DFT results

[r2SCAN+rVV10+SOC] trigonal W2Nb2Se3STe4 (No. 156) (remark: doubtful: it includes the strain energy of another functional's geometry): ΔH_mix relative to WNbS2Te2 (P3m1) and WNbSe2Te2 (P3m1) = 7.270 meV per atom